Computed values

## HfV3C4 [R-3m], neutral Hf-on-V antisite (site 1 of 2), 32-atom cell
r2SCAN+SOC results
electronic DOS in a window of about ±0.4 eV centered on the Fermi energy: 0.397 states/eV per atom

## rhombohedral GeLa2Rh3 [R-3m, No. 166], Rh_{Ge}^× defect, 24-atom supercell, elemental reference states
r2SCAN results
ΔEf: 0.92 eV

## InSc3O6 [Cm]
HSE03 results
calculated Eg: 4.93 eV

## hexagonal AuInMg [P-62m, No. 189], H_{i}^× defect, cell size N_atoms = 27
r2SCAN results
maximum host-atom displacement: 0.105 Å

## orthorhombic Cu3Se2Te2V [Cmm2, No. 35], Bi_{Te} defect, 1 in every 8 substituted
LDA results
remark: doubtful: it includes the strain energy of another functional's geometry
substitution energy: 1.59 eV

## tetragonal Ag2Au3 [I4/mmm, No. 139]
EAM (force field) results
remark: without LO-TO splitting
highest phonon wavenumber at q = 0 (without LO–TO splitting): 148 cm-1

## monoclinic Cs2HfTe10TiU2 [P2/m, No. 10]
PET-OMat-S (machine-learned potential) results
polycrystalline shear wave velocity: 1.276 km s⁻¹
Debye temperature ΘD from the average sound velocity: 127.4 K

## hexagonal La10Sb3Sn3 [P-62m, No. 189], V_{Sn}^× defect, 32-atom supercell, elemental reference states
r2SCAN results
ΔEf: 3.31 eV